Simulation summary

Crystal  Symmetry  Case  Functional  Net spin moment of the cell [μB]  Largest spin moment on one atom [μB]
monoclinic Zn3Cd2Se5  Cm, #8  Fe substituting for Zn (Fe_Zn) (site 1 of 2), 1/9 substitution  r²SCAN  4.001  3.445